Simulation summary

PET-OMat-S (machine-learned potential) predicts that Hg substituting for Al in C54 RuAl2 (substituted fraction x = 1/16) has a substitution energy of 2.26 eV. AM05 gives Ge substituting for Al in KAlTe2 (I4/mcm) ((001)-oriented, in-plane biaxial strain of -2%, 1 of 8 sites doped) (remark: doubtful: it includes the strain energy of another functional's geometry) a substitution energy of 1.42 eV. SevenNet-l3i5 (machine-learned potential) gives a substitutional Mn dopant in body-centered cubic Au (substituted fraction x = 1/32) a substitution energy of -0.13 eV. PET-OMat-S (machine-learned potential) gives Zr substituting for Al (4-fold site) in theta-Al2O3 (substituted fraction x = 1/12) a substitution energy of 1.41 eV. PET-OMAD-S (machine-learned potential) predicts that Ta substituting for Ti in TiWSi4 (F222) (substituted fraction x = 1/6) has a substitution energy of 0.54 eV. PBE predicts that Ta substituting for Nb in NbSiC2 (P63mc) (1 in 8) has a substitution energy of -0.08 eV. PBEsol gives W substituting for Mo in NbMoN2 (P-6m2) (substituted fraction x = 1/9) a substitution energy of 0.22 eV. SevenNet-l3i5 (machine-learned potential) gives S substituting for N in delta-HfN (substituted fraction x = 1/27) a substitution energy of 1.87 eV.